## Si(110) with a single fluorine atom chemisorbed on each first-layer silicon atom, etch step (*Si)(*SiF)SiF2 + HF(g) → (*SiF)SiF3 + *SiH (HF breaking the Si-Si back bond; once the site has reacted with 1 F2), periodic slab with a lateral area of 1.25 nm²
transition-state theory on RPBE//r²SCAN+rVV10 results
remark: r2SCAN+rVV10 missed its lab check on barriers
log10(r/s⁻¹) for barrier crossing per vacant site from the gas at 1 Torr and 25 °C: -22.0
log10(r/s⁻¹) for barrier crossing per vacant site from the gas at 1 Torr and 250 °C: -11.5
log10(r/s⁻¹) for barrier crossing per vacant site from the gas at 1 Torr and 600 °C: -5.9

## hydrogen-passivated (2×1) reconstruction of the germanium (001) surface, outside the reaction site, reaction Si2H6(g) → Si2H5* + H* (dissociative adsorption) at the two atoms of one dimer (bare Ge and bare Ge), 2.56 nm² slab cell
transition-state theory on r²SCAN+rVV10 results
remark: this method missed its lab check on barriers
log10(rate/s⁻¹) per free site from the gas at 1 Torr, 300 °C: 1.4
log10(rate/s⁻¹) per free site from the gas at 1 Torr, 400 °C: 1.5
log10(rate/s⁻¹) per free site from the gas at 1 Torr, 500 °C: 1.5
log10(k/s⁻¹) from the adsorbed state at 300 °C: 8.2
log10(k/s⁻¹) from the adsorbed state at 400 °C: 8.8
log10(k/s⁻¹) from the adsorbed state at 500 °C: 9.2

## β-phase Si3N4(0001) with surface group densities of 6.0 nm⁻² (NH2) and 6.0 nm⁻² (NH), reaction N-H* + SiMe3Cl → N-SiMe3* + HCl (first ligand exchange), 1.50 nm² slab cell
transition-state theory on HSE06-D3(BJ)//r²SCAN+rVV10 results
remark: r2SCAN+rVV10 missed its lab check on barriers
log10(rate/s⁻¹) per free site from the gas at 1 Torr, 100 °C: -7.1
log10(rate/s⁻¹) per free site from the gas at 1 Torr, 200 °C: -5.8
log10(rate/s⁻¹) per free site from the gas at 1 Torr, 300 °C: -4.9
log10(rate/s⁻¹) per free site from the gas at 1 Torr, 400 °C: -4.2
log10(k/s⁻¹) from the adsorbed state at 100 °C: -1.6
log10(k/s⁻¹) from the adsorbed state at 200 °C: 1.0

## hydroxylated α-quartz SiO2(0001) (9.7 geminal silanols/nm²), etch step (*O)SiF3 + Cl2(g) → *OCl + SiClF3(g) (Cl2 breaking the last Si-O back bond; once the site has reacted with 1 HF), periodic slab with a lateral area of 1.44 nm²
transition-state theory on RPBE//r²SCAN+rVV10 results
remark: r2SCAN+rVV10 missed its lab check on barriers; a lower path may exist
log10(r/s⁻¹) for barrier crossing per vacant site from the gas at 1 Torr and 25 °C: -56.3
log10(r/s⁻¹) for barrier crossing per vacant site from the gas at 1 Torr and 250 °C: -31.4
log10(r/s⁻¹) for barrier crossing per vacant site from the gas at 1 Torr and 600 °C: -18.0

## hydroxylated hexagonal La2O3(0001), with 10.0 OH per nm², reaction O-HfCl3* + H2O → O-HfCl2(OH)* + HCl (co-reactant's ligand exchange; following O-H* + HfCl4 → O-HfCl3* + HCl; the grafted Hf is bonded to one O and two OH of the surface), 1.20 nm² cell
transition-state theory on ωB97M-V//r²SCAN+rVV10 results
remark: r2SCAN+rVV10 missed its lab check on barriers; a higher saddle may lie on the way; a lower path may exist; the barrier may be largely the molecule's release from another site
log10(rate/s⁻¹) per free site from the gas at 1 Torr, 200 °C: -8.7
log10(rate/s⁻¹) per free site from the gas at 1 Torr, 300 °C: -6.9
log10(rate/s⁻¹) per free site from the gas at 1 Torr, 400 °C: -5.7
log10(k/s⁻¹) from the adsorbed state at 100 °C: -11.7
log10(k/s⁻¹) from the adsorbed state at 200 °C: -6.6
log10(k/s⁻¹) from the adsorbed state at 300 °C: -3.4

## AlN(0001), with OH on three in four of the top Al atoms and H2O on the rest, etch step *Al + *OH + HBr(g) → *Al-Br + H2O(g) (HBr turning OH into H2O), 1.00 nm² cell
transition-state theory on HSE06-D3(BJ)//r²SCAN+rVV10 results
remark: not checked against measurements; a higher saddle may lie on the way; other bonds change too; the polar slab has an unscreened field; the products lie above the transition state; the saddle covers only a later part of the step; the saddle may be that of another motion; the surface is metastable, as it has a lower form
log10(r/s⁻¹) for barrier crossing per vacant site from the gas at 1 Torr and 600 °C: 3.8
log10(k/s⁻¹) for barrier crossing from the start of the reaction path at 25 °C: 5.9
log10(k/s⁻¹) for barrier crossing from the start of the reaction path at 250 °C: 8.6
log10(k/s⁻¹) for barrier crossing from the start of the reaction path at 600 °C: 10.0

## Si0.5Ge0.5(100)-(2×1) surface, each dimer atom capped by one F, etch step F2(g) → F (on a further Ge) + F (on a further Si), with the surface's Ge-Si parted (the first reaction of F2 near the Si-Ge back bond of (*Ge)SiF3; once the site has reacted with 2 F2), at a site where one Ge atom starts bonded to Si at 2.36, Ge at 2.43, Ge at 2.44, Ge at 2.45 Å, 1.22 nm² cell
transition-state theory on RPBE//r²SCAN+rVV10 results
remark: r2SCAN+rVV10 missed its lab check on barriers; another bond may react more easily; one random arrangement of the alloy; the saddle may be that of another motion
log10(rate/s⁻¹) per free site, from the gas at 1 Torr and 25 °C: -2.6
log10(rate/s⁻¹) per free site, from the gas at 1 Torr and 250 °C: 0.0
log10(rate/s⁻¹) per free site, from the gas at 1 Torr and 600 °C: 1.5

## clean wurtzite ZnO(10-10) surface, etch step CH2F2(g) → CH2F (on 1 O and 1 Zn) + F (on 1 Zn) (CH2F2 breaking its C-F bond), periodic slab with a lateral area of 1.34 nm²
transition-state theory on rev-vdW-DF2//r²SCAN+rVV10 results
remark: not checked against measurements
log10(r/s⁻¹) for barrier crossing per vacant site from the gas at 1 Torr and 25 °C: -12.9
log10(r/s⁻¹) for barrier crossing per vacant site from the gas at 1 Torr and 250 °C: -6.5
log10(r/s⁻¹) for barrier crossing per vacant site from the gas at 1 Torr and 600 °C: -2.9
log10(k/s⁻¹) for barrier crossing from the adsorbed state at 25 °C: -9.6
log10(k/s⁻¹) for barrier crossing from the adsorbed state at 250 °C: 0.1
log10(k/s⁻¹) for barrier crossing from the adsorbed state at 600 °C: 5.2

## bare anatase TiO2(101), etch step CHF3(g) → CHF2 (on 1 O and 1 Ti) + F (on 1 Ti) (CHF3 breaking its C-F bond), lateral cell area of 1.16 nm²
transition-state theory on RPBE//r²SCAN+rVV10 results
remark: not checked against measurements
log10(rate/s⁻¹) per free site, from the gas at 1 Torr and 25 °C: -32.2
log10(rate/s⁻¹) per free site, from the gas at 1 Torr and 250 °C: -17.7
log10(rate/s⁻¹) per free site, from the gas at 1 Torr and 600 °C: -9.8

## bare a-HfO2, etch step CF3I(g) → CF3 (on 1 Hf and 1 O) + I (on 1 Hf) (CF3I breaking its C-I bond), lateral cell area of 1.19 nm²
transition-state theory on RPBE//r²SCAN+rVV10 results
remark: not checked against measurements; one patch of a glass that a learned potential made
log10(rate/s⁻¹) per free site, from the gas at 1 Torr and 250 °C: -17.6
log10(rate/s⁻¹) per free site, from the gas at 1 Torr and 600 °C: -9.9

## stepped 4H-SiC(0001) surface with bilayer steps, H-terminated except at the reaction site, reaction SiCl3CH3(g) → SiCl2CH3* + Cl* (dissociative adsorption) at two neighbouring atoms of a step's edge (bare C and bare C), 2.62 nm² slab cell
transition-state theory on rev-vdW-DF2//r²SCAN+rVV10 results
remark: r2SCAN+rVV10 missed its lab check on barriers; a spin crossing wasn't calculated; the saddle may be that of another motion
log10(rate/s⁻¹) per free site from the gas at 1 Torr, 1100 °C: -2.5
log10(rate/s⁻¹) per free site from the gas at 1 Torr, 1350 °C: -2.0
log10(rate/s⁻¹) per free site from the gas at 1 Torr, 1600 °C: -1.6

## H:GaP(001)-2×2, reaction InCH3(g) + H* → InH(CH3)* (insertion in a surface bond) at a surface P atom, 1 H atom per dimer, A_cell = 1.18 nm²
transition-state theory on ωB97M-V//r²SCAN+rVV10 results
remark: not checked against measurements
log10(rate/s⁻¹) per free site from the gas at 1 Torr, 400 °C: 0.0
log10(rate/s⁻¹) per free site from the gas at 1 Torr, 550 °C: 0.5
log10(rate/s⁻¹) per free site from the gas at 1 Torr, 700 °C: 0.9
log10(k/s⁻¹) from the adsorbed state at 400 °C: 6.5
log10(k/s⁻¹) from the adsorbed state at 550 °C: 7.7
log10(k/s⁻¹) from the adsorbed state at 700 °C: 8.5